First-principles data

| formula | space group | system | theory | remark | (0/+) defect level above the top of the valence band [eV] | (0/+) defect level below the bottom of the conduction band [eV] |
|---|---|---|---|---|---|---|
| niobium dioxide | I4₁/a | F_O center, 16f site, fractional coordinates 0.1, 0.4, 0.01 | r²SCAN with HSE06 band edges | further charges may be stable | 1.27 | 0.01 |